Computed values

We ran r²SCAN + T-matrix and Boltzmann transport on K on In's site in ZnInGaO4 [R3m] (ordered model, charge -2, no free-carrier scattering, averaged over directions) (remark: this method missed its lab check on dopants that give free carriers; the defect's scattering is probably a little low; the real, disordered material conducts heat much less well) and found that its lattice thermal conductivity at 300 K (1e17 defects/cm³) is 24.0 W/(m K), its lattice thermal conductivity at 300 K (1e18 defects/cm³) is 23.9 W/(m K), its lattice thermal conductivity at 300 K (1e19 defects/cm³) is 23.6 W/(m K), its lattice thermal conductivity at 300 K (1e20 defects/cm³) is 20.8 W/(m K) and its lattice thermal conductivity at 300 K (1e21 defects/cm³) is 12.4 W/(m K).